## Aurivillius-phase Ta₂Bi₂SrO₉ [Cmc2₁, No. 36], substitutional cadmium impurity at the tantalum site
r2SCAN results
nearest-neighbor Cd-O distance (charge state +1): 2.11 Å
displacement of Cd from the lattice site in charge state +1: 0.06 Å
nearest-neighbor Cd-O distance (charge state 0): 2.14 Å
displacement of Cd from the lattice site in charge state 0: 0.08 Å
nearest-neighbor Cd-O distance (charge state -3): 2.16 Å
displacement of Cd from the lattice site in charge state -3: 0.16 Å